Computed values

| Crystal | Space group | System | Functional | Remark | Substitution energy [eV] |
|---|---|---|---|---|---|
| bronze-phase TiO2 | - | vanadium-on-Ti substitution (5-fold site), substituted fraction x = 1/12 | r2SCAN+rVV10 | doubtful: it includes the strain energy of another functional's geometry | 2.17 |
| NbMnPt14 | P4/mmm | Pd substituting for Pt (site 1 of 5), 1 in 28 | optPBE-vdW | doubtful: it includes the strain energy of another functional's geometry | -0.20 |
| Si-III | - | substitutional Bi, substituted fraction x = 1/64 | r2SCAN+rVV10 | - | 1.51 |
| rhombohedral Au8Al3 intermetallic | R-3c, No. 167 | Pb-on-Al substitution (site 3 of 3), substituted fraction x = 1/12 | r2SCAN+SOC | doubtful: it includes the strain energy of another functional's geometry | 2.00 |